tetragonal HfFeIr2Co2Ga2 (P-4m2, no. 115), Hf_Ir[0] center, 32-site supercell; DFT (PBEsol); density of states within about 0.4 eV of the Fermi level: 0.624 states/eV per atom; spin polarisation near the Fermi level: -24.59 %; net spin moment of the cell: 15.15 μB; largest spin moment on one atom: 2.667 μB
Pt3Ag2, film with its surfaces parallel to the (0001) planes, approx. thickness 12 Å, Ru instead of the outermost Pt; DFT (r2SCAN); net magnetic moment: 0.69 μB per atom